InGaZnO4 (amorphous, quench rate = 3 K/ps), Ga atom (bonded to 4 O at 1.80 to 1.85 Å), melt-quench model no. 4, without defects
functional: HSE06 on r2SCAN geometries
remark: such values missed their lab check; a learned potential made the glass
nuclear quadrupole coupling constant C_Q of ⁷¹Ga: 11.2 MHz

amorphous In-Ga-O with In:Ga = 1:2, Ga atom (bonded to 4 O; to 5 O without the defect; 2.03 Å from the defect) at an O vacancy (charge +2; the missing O was bonded to 1 In and 2 Ga; nearest metals In at 1.9 Å, Ga at 2.0 Å, Ga at 2.1 Å, In at 3.3 Å and In at 3.4 Å)
functional: LAK on r2SCAN geometries
remark: such values missed their lab check; a learned potential made the glass; includes a lasting rearrangement of the glass; the sign means little, as η is near 1
nuclear quadrupole coupling constant C_Q of ⁷¹Ga: -13.1 MHz

amorphous InGaZnO_x (In/Ga/Zn molar ratio 3/1/2), Ga atom (bonded to 4 O at 1.82 to 1.90 Å), melt-quench model no. 3, without defects
functional: HSE06 on r2SCAN geometries
remark: such values missed their lab check; a learned potential made the glass
nuclear quadrupole coupling constant C_Q of ⁷¹Ga: -9.7 MHz

amorphous In-Ga-Zn oxide (In:Ga:Zn = 2:1:1), Ga atom (bonded to 5 O; to 6 O without the defect; 2.80 Å from the defect) at interstitial H (charge -1; as a hydroxyl; nearest metals Ga at 2.4 Å, Ga at 2.7 Å, In at 2.7 Å, Ga at 2.8 Å and Ga at 3.1 Å)
functional: r2SCAN
remark: such values missed their lab check; a learned potential made the glass; the structure isn't a minimum in HSE06; it may ionize in a larger cell; metals trap two of the electrons, and in HSE06 such forms are almost never as stable as charge +1
nuclear quadrupole coupling constant C_Q of ⁷¹Ga: -16.7 MHz
η (EFG): 0.41

amorphous In-Ga-Zn oxide (In:Ga:Zn = 1:3:2), Ga atom (bonded to 4 O; 3.66 Å from the defect) at an O vacancy holding one H (charge -1; as H on metal; the missing O was bonded to 1 In, 1 Ga and 2 Zn; nearest metals Zn at 1.4 Å, Ga at 1.6 Å, Zn at 2.3 Å, In at 2.4 Å and Ga at 3.4 Å)
functional: r2SCAN
remark: such values missed their lab check; a learned potential made the glass; it may ionize in a larger cell; metals trap two of the electrons, and in HSE06 such forms are almost never as stable as charge +1
nuclear quadrupole coupling constant C_Q of ⁷¹Ga: 20.1 MHz
η (EFG): 0.56

amorphous In-Ga-O with In:Ga = 3:1, Ga atom (neighbours O at 1.88, 1.92, 1.94 and 2.11 Å; H at 1.67 Å; nearest metal In at 3.00 Å; 1.67 Å from the defect) at an O vacancy holding one H (charge -1; as H on metal; the missing O was bonded to 3 In and 1 Ga; nearest metals In at 2.0 Å, Ga at 2.1 Å, In at 2.5 Å, In at 3.3 Å and In at 3.6 Å)
functional: HSE06 on r2SCAN geometries
remark: such values missed their lab check; a learned potential made the glass; it may ionize in a larger cell; metals trap two of the electrons, and in HSE06 such forms are almost never as stable as charge +1; includes a lasting rearrangement of the glass
nuclear quadrupole coupling constant C_Q of ⁷¹Ga: -16.6 MHz
η (EFG): 0.76

amorphous-phase Ga2O3, Ga atom (neighbours O at 1.86, 1.89, 1.89, 1.97 and 2.04 Å; nearest metal Ga at 2.93 Å; 2.09 Å from the defect) at an O vacancy (charge +2; the missing O was bonded to 3 Ga; nearest metals Ga at 2.1 Å, Ga at 2.1 Å, Ga at 2.3 Å, Ga at 2.7 Å and Ga at 3.1 Å)
functional: HSE06 on r2SCAN geometries
remark: such values missed their lab check; a learned potential made the glass
nuclear quadrupole coupling constant C_Q of ⁷¹Ga: -14.7 MHz
η (EFG): 0.74

amorphous Ga-Zn-O with Ga:Zn = 1:1, Ga atom (bonded to 4 O; 3.72 Å from the defect) at an O vacancy holding one H (charge +1; as H on metal; the missing O was bonded to 2 Ga and 1 Zn; nearest metals Zn at 1.9 Å, Ga at 2.1 Å, Ga at 2.2 Å, Ga at 3.2 Å and Zn at 3.2 Å)
functional: HSE06 on r2SCAN geometries
remark: such values missed their lab check; a learned potential made the glass
nuclear quadrupole coupling constant C_Q of ⁷¹Ga: 15.3 MHz

amorphous In-Ga-Zn oxide (In:Ga:Zn = 1:2:1), Ga atom (with a share of the trapped electrons; neighbours O at 1.84, 1.92 and 1.94 Å; nearest metal Ga at 2.47 Å; 1.61 Å from the defect) at an O vacancy (charge 0; the missing O was bonded to 3 Ga; nearest metals Ga at 1.6 Å, Ga at 1.6 Å, Ga at 2.4 Å, Ga at 3.2 Å and Zn at 3.4 Å)
functional: HSE06 on r2SCAN geometries
remark: such values missed their lab check; a learned potential made the glass; the sign means little, as η is near 1
nuclear quadrupole coupling constant C_Q of ⁷¹Ga: -19.6 MHz
η (EFG): 0.89

amorphous In-Ga-Zn oxide (In:Ga:Zn = 1:1:2), Ga atom (bonded to 4 O; 3.23 Å from the defect) at interstitial H (charge +1; as a hydroxyl; nearest metals In at 2.5 Å, Zn at 2.5 Å, In at 2.7 Å, In at 2.7 Å and Zn at 2.7 Å)
functional: LAK on r2SCAN geometries
remark: such values missed their lab check; a learned potential made the glass
nuclear quadrupole coupling constant C_Q of ⁷¹Ga: 9.7 MHz

amorphous InGaZnO_x (In/Ga/Zn molar ratio 10/1/1), Ga atom (bonded to 4 O and 1 H; to 5 O without the defect; 1.75 Å from the defect) at an O vacancy holding two H (charge 0; as two H on metals; the missing O was bonded to 2 In, 1 Ga and 1 Zn; nearest metals Ga at 2.2 Å, Zn at 2.2 Å, In at 2.2 Å, In at 2.3 Å and In at 3.6 Å)
functional: r2SCAN
remark: such values missed their lab check; a learned potential made the glass
nuclear quadrupole coupling constant C_Q of ⁷¹Ga: 14.1 MHz
η (EFG): 0.31

amorphous Ga-Zn-O with Ga:Zn = 2:1, Ga atom (bonded to 4 O; 3.14 Å from the defect) at an O vacancy holding two H (charge +2; as one H on metal and a hydroxyl; the missing O was bonded to 3 Ga; nearest metals Ga at 1.6 Å, Ga at 2.0 Å, Ga at 2.7 Å, Ga at 3.4 Å and Ga at 3.4 Å)
functional: r2SCAN
remark: such values missed their lab check; a learned potential made the glass; includes a lasting rearrangement of the glass
nuclear quadrupole coupling constant C_Q of ⁷¹Ga: 15.0 MHz
η (EFG): 0.61

amorphous InGaZnO_x (In/Ga/Zn molar ratio 2/2/1), Ga atom (bonded to 4 O at 1.84 to 1.90 Å), melt-quench model no. 3, without defects
functional: HSE06 on r2SCAN geometries
remark: such values missed their lab check; a learned potential made the glass; the sign means little, as η is near 1
nuclear quadrupole coupling constant C_Q of ⁷¹Ga: 13.4 MHz

amorphous Ga-Zn-O with Ga:Zn = 5:1, Ga atom (bonded to 5 O at 1.88 to 1.95 Å), melt-quench model no. 2, without defects
functional: LAK on r2SCAN geometries
remark: such values missed their lab check; a learned potential made the glass
nuclear quadrupole coupling constant C_Q of ⁷¹Ga: 17.4 MHz

amorphous InGaZnO_x (In/Ga/Zn molar ratio 4/1/1), Ga atom (bonded to 5 O; 2.96 Å from the defect) at an O vacancy holding one H (charge -1; as H on metal; the missing O was bonded to 2 In and 2 Ga; nearest metals Ga at 1.8 Å, Ga at 2.2 Å, In at 2.3 Å, In at 2.3 Å and Ga at 3.4 Å)
functional: r2SCAN
remark: such values missed their lab check; a learned potential made the glass; the structure isn't a minimum in HSE06; it may ionize in a larger cell; metals trap two of the electrons, and in HSE06 such forms are almost never as stable as charge +1
nuclear quadrupole coupling constant C_Q of ⁷¹Ga: 23.8 MHz
η (EFG): 0.32

amorphous InGaZnO_x (In/Ga/Zn molar ratio 1/1/4), Ga atom (bonded to 4 O; 3.44 Å from the defect) at an O vacancy holding one H (charge +1; as H on metal; the missing O was bonded to 2 Ga and 1 Zn; nearest metals Zn at 1.9 Å, Ga at 1.9 Å, Ga at 1.9 Å, Ga at 3.2 Å and Ga at 3.4 Å)
functional: HSE06 on r2SCAN geometries
remark: such values missed their lab check; a learned potential made the glass
nuclear quadrupole coupling constant C_Q of ⁷¹Ga: 31.3 MHz

amorphous In-Ga oxide (In:Ga = 1:1), Ga atom (bonded to 4 O; 3.05 Å from the defect) at an O vacancy (charge +2; the missing O was bonded to 2 In and 1 Ga; nearest metals In at 2.1 Å, In at 2.7 Å, Ga at 3.0 Å, Ga at 3.1 Å and Ga at 3.2 Å)
functional: r2SCAN
remark: such values missed their lab check; a learned potential made the glass; includes a lasting rearrangement of the glass
nuclear quadrupole coupling constant C_Q of ⁷¹Ga: -14.9 MHz
η (EFG): 0.38